DFT results

According to r²SCAN+rVV10, the Mo monomer on Cu(100) with a quarter of the first-layer atoms replaced by Ga (remark: this method missed its lab check on metal adatoms; the adatom is metastable, as it's lower once it enters or rearranges the surface; the added element's arrangement is assumed) has an energy of adsorption from the free atom (negative for stable adsorption) of -2.631 eV.
According to RPBE, a single W adatom on one layer of pseudomorphic Ag on Mo(110) (remark: the same calculation in r2SCAN+rVV10 missed its lab check on metal adatoms; the clean slab's structure differs between functionals; the added element's arrangement is assumed) has an energy of adsorption from the free atom (negative for stable adsorption) of -2.195 eV.
At the RPBE level, Mo on Ru(0001)-supported pseudomorphic bilayer Pt (one adatom) (remark: the same calculation in r2SCAN+rVV10 missed its lab check on metal adatoms; the adatom is metastable, as it's lower once it enters or rearranges the surface; functionals disagree on its spin; the added element's arrangement is assumed) shows an energy of adsorption from the free atom (negative for stable adsorption) of -3.742 eV.
According to PBEsol, a single Mo adatom on W(110) with Pt in a quarter of its top layer (remark: the same calculation in r2SCAN+rVV10 missed its lab check on metal adatoms; the added element's arrangement is assumed) has an energy of adsorption from the free atom (negative for stable adsorption) of -6.313 eV.